Computed values

trigonal MnCo₂Ni (space group P3m1, trigonal) by PBEsol => formation energy per atom 0.0 eV per atom
BaSrPt2Al2 (space group Pmm2), 2 + 2 superlattice by r²SCAN (remark: doubtful: it includes the strain energy of another functional's geometry) => formation energy per atom -0.8 eV per atom
BaSrZnMoO6 (space group F-43m), 1 + 1 superlattice by LDA => formation energy per atom -2.7 eV per atom
tetragonal MnCoNi (space group I4mm, tetragonal) by LDA (remark: doubtful: it includes the strain energy of another functional's geometry) => formation energy per atom 0.0 eV per atom
orthorhombic B₂TaNbO₈ (space group Pmma, orthorhombic), m/n superlattice, m = 2, n = 2 by SevenNet-0 (machine-learned potential) => formation energy per atom -2.6 eV per atom
Cd2Hg2Zn2Se3S3 (space group Pm), 1 + 1 superlattice by PET-OMat-S (machine-learned potential) => formation energy per atom -0.5 eV per atom
InGaSb2 (space group P3m1) by PBEsol => formation energy per atom -0.1 eV per atom
orthorhombic AlInGa₂N₂As₂ (space group Pmm2, orthorhombic), m/n superlattice, m = 1, n = 1 by PBE => formation energy per atom -0.2 eV per atom
rhombohedral Pb₂CSi (space group R3m, rhombohedral) by PET-MAD-S 1.6 (machine-learned potential) => formation energy per atom 1.1 eV per atom
β-W-type InNb₃ by LAK (remark: doubtful: it includes the strain energy of another functional's geometry) => formation energy per atom 0.0 eV per atom
wolframite-type ScNbO₄ by MACE-MPA-0 (machine-learned potential) => formation energy per atom -3.2 eV per atom
Li2InAs (space group P4/mmm) by MS2 (remark: doubtful: it includes the strain energy of another functional's geometry) => formation energy per atom -0.4 eV per atom
orthorhombic SnPbGeSi (space group Pmm2, orthorhombic), m/n superlattice, m = 3, n = 3 by PBEsol => formation energy per atom 0.2 eV per atom
trigonal In₂Ga₂P₂SbAs (space group P3m1, trigonal), m/n superlattice, m = 1, n = 1 by PET-MAD-S 1.6 (machine-learned potential) => formation energy per atom -0.3 eV per atom
monoclinic AlGaNP (space group Pm, monoclinic), m/n superlattice, m = 2, n = 2 by MACE-MPA-0 (machine-learned potential) => formation energy per atom -0.5 eV per atom
YTaSiGe (space group Pmc21), 1 + 1 superlattice by r²SCAN => formation energy per atom -0.5 eV per atom
tetragonal MoGeSi (space group I4mm, tetragonal) by r²SCAN+rVV10 (remark: doubtful: it includes the strain energy of another functional's geometry) => formation energy per atom -0.3 eV per atom
hexagonal Hf₂SO (space group P6̄m2, hexagonal) by MACE-MPA-0+D3(BJ) (machine-learned potential) => formation energy per atom -1.9 eV per atom
MgZnSn2Se4 (space group Pm), 2 + 2 superlattice by PBE (remark: doubtful: it includes the strain energy of another functional's geometry) => formation energy per atom -0.6 eV per atom
monoclinic Li₂MgGeO₄ (space group C2/m, monoclinic) by PBE (remark: doubtful: it includes the strain energy of another functional's geometry) => formation energy per atom -2.1 eV per atom
tetragonal Nb₆IrAu (space group P4̄m2, tetragonal), m/n superlattice, m = 2, n = 2 by PBE => formation energy per atom -0.3 eV per atom
Sn6SiGe (space group P-4m2), 2 + 2 superlattice by PBEsol => formation energy per atom 0.1 eV per atom
rhombohedral LaYLuAlO₆ (space group R3, rhombohedral), m/n superlattice, m = 2, n = 2 by PBE (remark: doubtful: it includes the strain energy of another functional's geometry) => formation energy per atom -3.2 eV per atom
InGaSeTe, atomically thin sheet by r²SCAN+D3(BJ) (remark: doubtful: it includes the strain energy of another functional's geometry) => formation energy per atom -0.4 eV per atom
trigonal In₆AsPSb₄ (space group P3m1, trigonal), m/n superlattice, m = 2, n = 2 by PBEsol => formation energy per atom -0.1 eV per atom
monoclinic CsK₃Hg₄Sb₄ (space group P2/m, monoclinic) by PBE => formation energy per atom -0.4 eV per atom
trigonal ordered Cd₀.₅Zn₀.₅Te (space group P3m1, trigonal) by PBEsol => formation energy per atom -0.4 eV per atom
monoclinic PdNiTe₄ (space group P2/m, monoclinic) by LDA (remark: doubtful: it includes the strain energy of another functional's geometry) => formation energy per atom -0.3 eV per atom
tetragonal Fe₂Co₄MnNi (space group P4/mmm, tetragonal), m/n superlattice, m = 1, n = 1 by MACE-MPA-0 (machine-learned potential) => formation energy per atom 0.0 eV per atom
tetragonal NiCuAl (space group I4mm, tetragonal) by SCAN (remark: doubtful: it includes the strain energy of another functional's geometry) => formation energy per atom -0.4 eV per atom
TaZrNbN3 (space group P3m1) by PET-OMat-S (machine-learned potential) => formation energy per atom -1.2 eV per atom
orthorhombic Co₂NiPtSi₄ (space group Pmm2, orthorhombic), m/n superlattice, m = 1, n = 1 by PBE (remark: doubtful: it includes the strain energy of another functional's geometry) => formation energy per atom -0.4 eV per atom